First-principles data

Formula  Symmetry  Case  Theory  Remark  Result
BaSr$_{3}$F$_{8}$  #221  vanadium-for-Sr substitution  r2SCAN with HSE06 band edges  -  zero-phonon line for hole capture in charge state 0 5.51 eV; reorganization energy for hole capture by the q = 0 defect 2.24 eV; mean phonon energy E$_{ph}$ for capture of a hole by the 0 charge state 37 meV; lower bound to the Huang-Rhys S factor for hole capture at a centre in charge state 0 61.2; classical hole capture barrier (q = 0) 1.19 eV; peak photon energy emitted if hole capture by the 0 charge state is radiative 3.27 eV
Ba$_{4}$O$_{3}$  #215  F$_\text{O}$ center  r2SCAN+rVV10 with HSE06 band edges  -  zero-phonon line for hole capture in charge state 0 0.29 eV; reorganization energy for hole capture by the q = 0 defect 0.06 eV; peak photon energy emitted if hole capture by the 0 charge state is radiative 0.23 eV; emission bandwidth at 300 K for hole capture by a center of charge 0 0.13 eV
CaTiSiO5  C2/c  Fe on Ti's site  r2SCAN with HSE06 band edges  further charges may be stable  zero-phonon line for hole capture in charge state -1 2.39 eV; reorganization energy for hole capture by the q = -1 defect 1.04 eV; mean phonon energy E$_{ph}$ for capture of a hole by the -1 charge state 81 meV; lower bound to the Huang-Rhys S factor for hole capture at a centre in charge state -1 12.8; classical hole capture barrier (q = -1) 0.43 eV; peak photon energy emitted if hole capture by the -1 charge state is radiative 1.34 eV
zinc blende GeSi  -  W$_\text{i}$ center  DD-RSH-CAM  -  0–0 transition energy for electron capture starting from charge state +1 0.65 eV; Franck–Condon relaxation energy on electron trapping by the +1 charge state 0.09 eV; average vibrational quantum for electron capture by a centre of charge +1 31 meV; PL peak position for radiative electron capture by the +1 charge state 0.56 eV; luminescence band width at 300 K for capture of an electron by the defect with charge +1 0.17 eV
CuAu-ordered GaAlN$_{2}$  #115  N$_\text{i}$ center  r2SCAN with HSE06 band edges  further charges may be stable  zero-phonon line for hole capture in charge state 0 2.10 eV; reorganization energy for hole capture by the q = 0 defect 1.17 eV; mean phonon energy E$_{ph}$ for capture of a hole by the 0 charge state 83 meV; lower bound to the Huang-Rhys S factor for hole capture at a centre in charge state 0 14.1; classical hole capture barrier (q = 0) 0.18 eV; peak photon energy emitted if hole capture by the 0 charge state is radiative 0.92 eV
zinc-blende GaAs  F-43m  C on Ga's site  HSE06  -  zero-phonon line for hole capture in charge state 0 1.02 eV; reorganization energy for hole capture by the q = 0 defect 0.15 eV; mean phonon energy E$_{ph}$ for capture of a hole by the 0 charge state 26 meV; peak photon energy emitted if hole capture by the 0 charge state is radiative 0.87 eV; emission bandwidth at 300 K for hole capture by a center of charge 0 0.22 eV
Li3BN2  P21/c  interstitial B  r2SCAN with HSE06 band edges  further charges may be stable  zero-phonon line for hole capture in charge state +2 2.50 eV
Ga4SbAs3  P-43m  Sb on Ga's site  HSE06  further charges may be stable  zero-phonon line for hole capture in charge state +1 0.50 eV; reorganization energy for hole capture by the q = +1 defect 0.26 eV; mean phonon energy E$_{ph}$ for capture of a hole by the +1 charge state 20 meV; lower bound to the Huang-Rhys S factor for hole capture at a centre in charge state +1 13.1; classical hole capture barrier (q = +1) 0.05 eV
kyanite (Al2SiO5)  P-1  V on Al's site, site 2i at 0.45 0.7 0.7  r2SCAN with HSE06 band edges  -  0–0 transition energy for electron capture starting from charge state +1 4.97 eV; Franck–Condon relaxation energy on electron trapping by the +1 charge state 1.09 eV; average vibrational quantum for electron capture by a centre of charge +1 97 meV; Huang–Rhys factor (lower bound) for electron capture in the +1 charge state 11.3; classical nonradiative multiphonon (NMP) barrier for electron capture in charge state +1 3.44 eV; PL peak position for radiative electron capture by the +1 charge state 3.88 eV
La$_{2}$W$_{2}$O$_{9}$  #2  O$_\text{i}$ center  r2SCAN with HSE06 band edges  -  0–0 transition energy for electron capture starting from charge state -1 2.67 eV; Franck–Condon relaxation energy on electron trapping by the -1 charge state 1.53 eV; average vibrational quantum for electron capture by a centre of charge -1 51 meV; Huang–Rhys factor (lower bound) for electron capture in the -1 charge state 30.0; classical nonradiative multiphonon (NMP) barrier for electron capture in charge state -1 0.21 eV; PL peak position for radiative electron capture by the -1 charge state 1.14 eV
chalcopyrite CuInSe2  I-42d  Se on In's site  HSE06  -  zero-phonon line for hole capture in charge state -1 0.49 eV; reorganization energy for hole capture by the q = -1 defect 0.23 eV; mean phonon energy E$_{ph}$ for capture of a hole by the -1 charge state 13 meV; classical hole capture barrier (q = -1) 0.07 eV
Li$_{2}$ScIO$_{6}$  #146  O$_\text{i}$ center  r2SCAN with HSE06 band edges  -  0–0 transition energy for electron capture starting from charge state +1 3.11 eV; Franck–Condon relaxation energy on electron trapping by the +1 charge state 1.22 eV; average vibrational quantum for electron capture by a centre of charge +1 81 meV; Huang–Rhys factor (lower bound) for electron capture in the +1 charge state 15.2; classical nonradiative multiphonon (NMP) barrier for electron capture in charge state +1 0.73 eV; PL peak position for radiative electron capture by the +1 charge state 1.89 eV
ZnBe$_{3}$Te$_{4}$  #215  Be$_\text{i}$ center  r2SCAN with HSE06 band edges  further charges may be stable  zero-phonon line for hole capture in charge state 0 1.39 eV; reorganization energy for hole capture by the q = 0 defect 0.18 eV; mean phonon energy E$_{ph}$ for capture of a hole by the 0 charge state 48 meV; peak photon energy emitted if hole capture by the 0 charge state is radiative 1.21 eV; emission bandwidth at 300 K for hole capture by a center of charge 0 0.25 eV
InAl$_{3}$P$_{4}$  #215  Ni$_\text{In}$ center  r2SCAN with HSE06 band edges  -  0–0 transition energy for electron capture starting from charge state 0 1.31 eV; Franck–Condon relaxation energy on electron trapping by the 0 charge state 0.22 eV; average vibrational quantum for electron capture by a centre of charge 0 38 meV; PL peak position for radiative electron capture by the 0 charge state 1.09 eV; luminescence band width at 300 K for capture of an electron by the defect with charge 0 0.27 eV
Sc$_{2}$WO$_{6}$  #136  W$_\text{i}$ center  r2SCAN with HSE06 band edges  further charges may be stable  zero-phonon line for hole capture in charge state +4 2.20 eV
CaBi2O4  C2/m  interstitial O  r2SCAN with HSE06 band edges  -  0–0 transition energy for electron capture starting from charge state 0 1.48 eV; Franck–Condon relaxation energy on electron trapping by the 0 charge state 0.65 eV; average vibrational quantum for electron capture by a centre of charge 0 56 meV; Huang–Rhys factor (lower bound) for electron capture in the 0 charge state 11.6; classical nonradiative multiphonon (NMP) barrier for electron capture in charge state 0 0.26 eV; PL peak position for radiative electron capture by the 0 charge state 0.83 eV
TlBiS$_{2}$  #166  Bi$_\text{i}$ center  r2SCAN+rVV10 with HSE06 band edges  further charges may be stable  zero-phonon line for hole capture in charge state +2 0.42 eV; reorganization energy for hole capture by the q = +2 defect 0.32 eV; mean phonon energy E$_{ph}$ for capture of a hole by the +2 charge state 12 meV; classical hole capture barrier (q = +2) 0.01 eV
tetragonal scheelite LuNbO$_{4}$  -  Nb$_\text{i}$ center  r2SCAN with HSE06 band edges  further charges may be stable  zero-phonon line for hole capture in charge state +4 3.14 eV; reorganization energy for hole capture by the q = +4 defect 1.20 eV; mean phonon energy E$_{ph}$ for capture of a hole by the +4 charge state 60 meV; peak photon energy emitted if hole capture by the +4 charge state is radiative 1.94 eV; emission bandwidth at 300 K for hole capture by a center of charge +4 0.69 eV
Sr$_{2}$DyNbO$_{6}$  #14  W$_\text{Nb}$ center  r2SCAN with HSE06 band edges  -  zero-phonon line for hole capture in charge state 0 4.16 eV; reorganization energy for hole capture by the q = 0 defect 0.89 eV; mean phonon energy E$_{ph}$ for capture of a hole by the 0 charge state 82 meV; lower bound to the Huang-Rhys S factor for hole capture at a centre in charge state 0 10.9; classical hole capture barrier (q = 0) 2.98 eV; peak photon energy emitted if hole capture by the 0 charge state is radiative 3.27 eV
Ag$_{2}$Ta$_{4}$O$_{11}$  #167  W$_\text{Ta}$ center, crystallographic site 6b, atomic coordinates (0, 0, 0)  r2SCAN with HSE06 band edges  -  zero-phonon line for hole capture in charge state 0 3.33 eV; reorganization energy for hole capture by the q = 0 defect 0.71 eV; mean phonon energy E$_{ph}$ for capture of a hole by the 0 charge state 87 meV; peak photon energy emitted if hole capture by the 0 charge state is radiative 2.62 eV; emission bandwidth at 300 K for hole capture by a center of charge 0 0.61 eV
LaMg$_{2}$NbN$_{4}$  #31  Nb$_\text{Mg}$ center  r2SCAN with HSE06 band edges  -  zero-phonon line for hole capture in charge state +2 2.36 eV; reorganization energy for hole capture by the q = +2 defect 0.50 eV; mean phonon energy E$_{ph}$ for capture of a hole by the +2 charge state 73 meV; peak photon energy emitted if hole capture by the +2 charge state is radiative 1.87 eV; emission bandwidth at 300 K for hole capture by a center of charge +2 0.48 eV
Bi12GeO20  I23  interstitial Ge  r2SCAN with HSE06 band edges  -  zero-phonon line for hole capture in charge state +3 1.84 eV; reorganization energy for hole capture by the q = +3 defect 1.32 eV; mean phonon energy E$_{ph}$ for capture of a hole by the +3 charge state 35 meV; classical hole capture barrier (q = +3) 0.05 eV
Tl$_{3}$BS$_{3}$  #11  B$_\text{i}$ center  r2SCAN with HSE06 band edges  further charges may be stable  zero-phonon line for hole capture in charge state +2 0.88 eV; reorganization energy for hole capture by the q = +2 defect 0.63 eV; mean phonon energy E$_{ph}$ for capture of a hole by the +2 charge state 39 meV; classical hole capture barrier (q = +2) 0.03 eV
Cd$_{2}$AsCl$_{2}$  #14  V$_\text{Cl}$ center, Wyckoff position 4e at (0.42, 0.2, 0.92)  r2SCAN+rVV10 with HSE06 band edges  -  zero-phonon line for hole capture in charge state -3 1.48 eV; reorganization energy for hole capture by the q = -3 defect 0.50 eV; mean phonon energy E$_{ph}$ for capture of a hole by the -3 charge state 15 meV; lower bound to the Huang-Rhys S factor for hole capture at a centre in charge state -3 32.7; classical hole capture barrier (q = -3) 0.48 eV; peak photon energy emitted if hole capture by the -3 charge state is radiative 0.98 eV
CaY$_{2}$ZrO$_{6}$  #146  Nb$_\text{Zr}$ center  r2SCAN with HSE06 band edges  -  zero-phonon line for hole capture in charge state 0 4.63 eV; reorganization energy for hole capture by the q = 0 defect 1.12 eV; mean phonon energy E$_{ph}$ for capture of a hole by the 0 charge state 71 meV; lower bound to the Huang-Rhys S factor for hole capture at a centre in charge state 0 15.9; classical hole capture barrier (q = 0) 2.74 eV; peak photon energy emitted if hole capture by the 0 charge state is radiative 3.51 eV
LiHo3Ge2O8F2  C2/c  O on F's site  r2SCAN with HSE06 band edges  -  0–0 transition energy for electron capture starting from charge state 0 4.08 eV; Franck–Condon relaxation energy on electron trapping by the 0 charge state 1.57 eV; average vibrational quantum for electron capture by a centre of charge 0 45 meV; PL peak position for radiative electron capture by the 0 charge state 2.51 eV; luminescence band width at 300 K for capture of an electron by the defect with charge 0 0.75 eV
β-Li$_{3}$TaO$_{4}$  #15  C$_\text{O}$ center, 8f (0.17, 0.38, 0.86)  r2SCAN with HSE06 band edges  -  zero-phonon line for hole capture in charge state -2 3.43 eV; reorganization energy for hole capture by the q = -2 defect 1.16 eV; mean phonon energy E$_{ph}$ for capture of a hole by the -2 charge state 70 meV; lower bound to the Huang-Rhys S factor for hole capture at a centre in charge state -2 16.5; classical hole capture barrier (q = -2) 1.11 eV; peak photon energy emitted if hole capture by the -2 charge state is radiative 2.27 eV
LiBa2ReN4  P21/m  Re vacancy  r2SCAN with HSE06 band edges  -  zero-phonon line for hole capture in charge state +1 1.42 eV
Bi6HfO8(PO4)2  C2  Nb on Hf's site  r2SCAN with HSE06 band edges  further charges may be stable  zero-phonon line for hole capture in charge state 0 3.49 eV
In$_{3}$GaP$_{4}$  #215  In$_\text{i}$ center  r2SCAN with HSE06 band edges  -  0–0 transition energy for electron capture starting from charge state +2 0.94 eV; Franck–Condon relaxation energy on electron trapping by the +2 charge state 0.13 eV; PL peak position for radiative electron capture by the +2 charge state 0.80 eV; luminescence band width at 300 K for capture of an electron by the defect with charge +2 0.20 eV
Na$_{2}$BeB$_{2}$O$_{5}$  #15  B$_\text{i}$ center  r2SCAN with HSE06 band edges  further charges may be stable  zero-phonon line for hole capture in charge state 0 4.63 eV; reorganization energy for hole capture by the q = 0 defect 1.21 eV; mean phonon energy E$_{ph}$ for capture of a hole by the 0 charge state 138 meV; lower bound to the Huang-Rhys S factor for hole capture at a centre in charge state 0 8.8; classical hole capture barrier (q = 0) 2.41 eV; peak photon energy emitted if hole capture by the 0 charge state is radiative 3.42 eV
stannite-type Cu$_{2}$ZnGeSe$_{4}$  -  N$_\text{Se}$ center  HSE06  further charges may be stable  0–0 transition energy for electron capture starting from charge state 0 0.73 eV; Franck–Condon relaxation energy on electron trapping by the 0 charge state 0.19 eV; average vibrational quantum for electron capture by a centre of charge 0 37 meV; PL peak position for radiative electron capture by the 0 charge state 0.54 eV; luminescence band width at 300 K for capture of an electron by the defect with charge 0 0.25 eV